Simulation summary

r²SCAN+rVV10 predicts that a C atom (in CH4InO; bonded to 3 H and In) of the adsorbed product of the step O-InMe2* + H2O → O-InMe(OH)* + CH4 (earlier: InMe3 binds at O-H and loses Me as CH4) on OH-terminated α-cristobalite SiO2(101) bearing 4.9 single Si–OH groups per square nanometer (adsorbed at a surface density of 0.61 × 10¹⁴ per cm²) (remark: the product may have lower forms) has a carbon–hydrogen bond length of 1.09 Å, a carbon–indium bond length of 2.13 Å and a height above the topmost non-hydrogen atom of the adsorbate-free surface of 2.5 Å.